sodium hafnium selenide (Na2HfSe3) (No. 12), V_Se^{0} center | r²SCAN+rVV10 | change in net spin moment caused by a single vacancy 0.00 Bohr magnetons
Hf2Ni7 (C2/m), (110) surface, no spin | DFT (r2SCAN) | surface formation energy 2.5 J m⁻²